First-principles data

crystal & system & functional & remark & +3/+1 trap level above the GaN valence band edge [eV] \\
\hline
O vacancy with added H near the interface of Al2O3 on GaN(0001) & 0.8 Å into the amorphous Al2O3 from interface 1, the Ga face, (0001), of GaN against Al2O3 & hybrid DFT (HSE06) & one site in one model; the passivant doesn't stay bonded at the defect; includes a wider rearrangement of the stack; its depth differs with its charge; this method missed its lab check & 1.48 \\